Crystal & System & Method & Remark & Result \\
\hline
amorphous oxide of In and Zn in the atomic ratio 1:2 & 84 O atoms, defect-free quenched configuration #3 & LAK on r2SCAN geometries & such values missed their lab check; a learned potential made the glass & avg. ¹⁷O QCC magnitude (C_Q, all sites) 2.11 MHz; magnitude of the ¹⁷O quadrupole coupling constant C_Q averaged over the 3 atoms with 3 metal nearest neighbors 3.70 MHz; magnitude of the ¹⁷O quadrupole coupling constant C_Q averaged over the 76 atoms with 4 metal nearest neighbors 2.04 MHz; magnitude of the ¹⁷O quadrupole coupling constant C_Q averaged over the 5 atoms with 5 metal nearest neighbors 2.18 MHz \\
amorphous oxide of In and Zn in the atomic ratio 2:1 & 96 O atoms, defect-free quenched configuration #5 & LAK on r2SCAN geometries & such values missed their lab check; a learned potential made the glass & avg. ¹⁷O QCC magnitude (C_Q, all sites) 2.58 MHz; magnitude of the ¹⁷O quadrupole coupling constant C_Q averaged over the 19 atoms with 3 metal nearest neighbors 4.14 MHz; magnitude of the ¹⁷O quadrupole coupling constant C_Q averaged over the 74 atoms with 4 metal nearest neighbors 2.19 MHz; magnitude of the ¹⁷O quadrupole coupling constant C_Q averaged over the 3 atoms with 5 metal nearest neighbors 2.32 MHz \\
amorphous In-Ga-Zn oxide (In:Ga:Zn = 1:1:2) & 90 O atoms, defect-free, quenched sample 7 & LAK on r2SCAN geometries & such values missed their lab check; a learned potential made the glass & avg. ¹⁷O QCC magnitude (C_Q, all sites) 3.31 MHz; magnitude of the ¹⁷O quadrupole coupling constant C_Q averaged over the 40 atoms with 3 metal nearest neighbors 4.48 MHz; magnitude of the ¹⁷O quadrupole coupling constant C_Q averaged over the 49 atoms with 4 metal nearest neighbors 2.34 MHz \\
amorphous In-Ga-Zn oxide (In:Ga:Zn = 2:3:1) & 102 O atoms, defect-free, quenched sample 7 & LAK on r2SCAN geometries & such values missed their lab check; a learned potential made the glass & avg. ¹⁷O QCC magnitude (C_Q, all sites) 3.97 MHz; magnitude of the ¹⁷O quadrupole coupling constant C_Q averaged over the 3 atoms with 2 metal nearest neighbors 4.73 MHz; magnitude of the ¹⁷O quadrupole coupling constant C_Q averaged over the 69 atoms with 3 metal nearest neighbors 4.51 MHz; magnitude of the ¹⁷O quadrupole coupling constant C_Q averaged over the 30 atoms with 4 metal nearest neighbors 2.65 MHz \\